Computed values

Q: What does r²SCAN give for NbPSe [Immm]?
A: The C11 is 191 GPa, the C12 is 72.3 GPa, the C13 is 99.6 GPa, the C22 is 251 GPa, the C23 is 85.1 GPa and the C33 is 261 GPa.

Q: What does r2SCAN+rVV10 give for orthorhombic RbCaAlS3 [#63]?
A: The E_f is -1.78 eV/atom.

Q: What does r²SCAN give for BaGeO3 [P-62m]?
A: The bulk elastic modulus is 57 GPa.

Task: estimate the r²SCAN result for orthorhombic ScHf2N2 [#71].
Answer: mean atoms-in-molecules (AIM) basin volume for Sc 10.9 Å^3, mean atoms-in-molecules (AIM) basin volume for Hf 16.8 Å^3 and mean atoms-in-molecules (AIM) basin volume for N 12.9 Å^3

Q: What does r²SCAN give for DyRhSn [P-62m]?
A: The imaginary part of the dielectric constant due to interband transitions at 3 eV is 15 and the imaginary part of the dielectric constant due to interband transitions at 5 eV is 9.4.

Q: What does r²SCAN give for La10Sn3Ge3 [P-62m]?
A: The La 5d PDOS at E_F (states/eV/La atom) is 0.87, the La 4f PDOS at E_F (states/eV/La atom) is 0.066, the Sn 5s PDOS at E_F (states/eV/Sn atom) is 0.012, the Sn 5p PDOS at E_F (states/eV/Sn atom) is 0.14, the Ge 4s PDOS at E_F (states/eV/Ge atom) is 0.011 and the Ge 4p PDOS at E_F (states/eV/Ge atom) is 0.11.

Q: What does r2SCAN+rVV10 give for CdMnAl4Se8 [P-4]?
A: The Curie-Weiss temperature θ_CW is -15 K.

Q: What does r²SCAN give for tetragonal Hf4CuAg [#123]?
A: The Hf–Cu nearest-neighbor distance is 2.84 Å and the Hf–Ag nearest-neighbor distance is 3.00 Å.

Task: estimate the r²SCAN result for rhombohedral Ca2RhZn3 [#166].
Answer: 4d orbital population per Rh atom (occupied states) 8.9, centroid of the occupied Rh 4d PDOS (E_F = 0) -2.22 eV, 3d orbital population per Zn atom (occupied states) 10 and centroid of the occupied Zn 3d PDOS (E_F = 0) -7.41 eV

Task: estimate the r2SCAN+rVV10 result for SrLaPt [Pmmn].
Answer: ħω_p 3.23 eV, rms band velocity at the Fermi level 4.43 ×10⁵ m/s, electrical resistivity times electron MFP 22.3 ×10⁻¹⁶ Ω m², smallest principal plasma frequency 2.62 eV, maximum Drude plasma frequency 3.74 eV and ρλ product along the best axis 17.7 ×10⁻¹⁶ Ω m²

Q: What does r2SCAN+rVV10 give for 237Np Mössbauer spectroscopy of monoclinic Rb2MgNp2S6 [#12]?
A: The Np isomer shift relative to NpAl2 is -5 mm/s.

Q: What does r2SCAN+rVV10 give for monoclinic CaSnI4 [#12]?
A: The effective mass of electrons in the layer plane is 0.35 mₑ, the electron DOS effective mass is 0.57 mₑ, the effective density of states in the conduction band at 300 K is 1.1e+19 per cm³, the energy of the next conduction band above the lowest one is 0.59 eV, the effective mass of holes is 0.76 mₑ and the hole eff. mass (in-plane) is 0.70 mₑ.

Q: What does r²SCAN give for tetragonal La2Rh5C3 [#127]?
A: The ħω_p (intraband, unscreened) is 2.28 eV, the minimum unscreened plasma energy over polarizations is 2.17 eV, the lowest plasmon energy is 10.82 eV, the solar-weighted absorptance of an optically thick sample is 47 %, the luminous transmittance of a 10 nm thick film is 27 % and the bandwidth of hyperbolic dispersion is 0.00 eV.

Task: estimate the r²SCAN result for Ti4PN2S [P-6m2].
Answer: 3d orbital population per Ti atom (occupied states) 2.7, centroid of the occupied Ti 3d PDOS (E_F = 0) -3.19 eV, 3p orbital population per P atom (occupied states) 3.8, centroid of the occupied P 3p PDOS (E_F = 0) -3.80 eV, 2p orbital population per N atom (occupied states) 4.2 and centroid of the occupied N 2p PDOS (E_F = 0) -5.62 eV

Q: What does r²SCAN give for MnCoB2 [Pmc21]?
A: The average volume per atom is 8.0 Å3/atom.

Q: What does r²SCAN give for tetragonal V4FeRu [#123]?
A: The real part of the relative permittivity at 633 nm is 7.8 and the ε_2 at 633 nm is 34.

Q: What does HSE06 give for tetragonal Mg2HgZnS4 [#121]?
A: The computed electronic band gap is 2.79 eV.

Task: estimate the r²SCAN result for rhombohedral Sc8SiSe4S3 [#166].
Answer: bulk elastic modulus 91 GPa

Task: estimate the r²SCAN result for Zr3Ni2Si3 [Cmcm].
Answer: average volume per atom 15.6 Å3/atom

Task: estimate the r2SCAN+rVV10 result for rhombohedral LiSnCl3 [#161].
Answer: 5s orbital population per Sn atom (occupied states) 1.9, normalized first moment of the occupied Sn 5s projected density of states about the VBM -4.00 eV, 5p orbital population per Sn atom (occupied states) 1.4, 3p orbital population per Cl atom (occupied states) 5.5 and normalized first moment of the occupied Cl 3p projected density of states about the VBM -2.03 eV

Q: What does r²SCAN give for tetragonal IrPdP [#129]?
A: The phosphorus electric field gradient (V_zz) is -4.44 ×10²¹ V/m² and the (V_xx − V_yy)/V_zz at the P site is 0.00.

Task: estimate the r²SCAN result for tetragonal Y2CuGa5 [#107].
Answer: lightness in the CIE L*a*b* color space 85, a* value -1, yellowness (b*) 0.00 and CIELAB chroma 1

Task: estimate the r²SCAN result for Li4BaN2 [I41/amd].
Answer: energy separation between the two highest valence bands 0.00 eV

Task: estimate the HSE06 result for orthorhombic Li2Co(PO4)F [#62].
Answer: computed E_g (direct) 4.86 eV